DFT results

## Cl-terminated Ge(100)-(2×1) (one Cl per dimer atom), recoil ejection of GeCl from the surface, kick 25° from the outward normal at a random open azimuth to the whole GeCl group, which has 3 Ge-Ge bonds to the surface and whose Ge lies 2.03 Å below the highest atom, 1.28 nm² cell at 0 K
r2SCAN molecular dynamics results
remark: this method missed its lab check on differences between elements' cohesive energies; the threshold for a recoil of one of its atoms alone could be quite different
threshold energy for recoil ejection of Ge in the form of GeCl₂: 6.06 eV

## HfO₂(-111) (monoclinic), bare then modified, O ⟶ 2 Cl at 5.3 nm⁻², recoil ejection of HfCl2 from the surface, outward normal recoil on the HfCl₂ moiety as a whole, bridging ligands shared with neighbours included, surface coordination 4 Hf-O/2 Cl-Hf, Hf 5.73 Å down from the highest atom, 1.31 nm² surface cell, 0 K
r2SCAN molecular dynamics results
remark: not checked against measurements; may be off, as the trajectory didn't conserve energy well; it probably has to squeeze past another atom; the threshold for a recoil of one of its atoms alone could be quite different
threshold energy for recoil ejection of Hf in the form of HfCl₂O: 19.1 eV